* CuAg2C3N3S3 [Cm]: r²SCAN-L mixing enthalpy with respect to R3m CuCNS and R3m AgCNS 2.777 meV atom⁻¹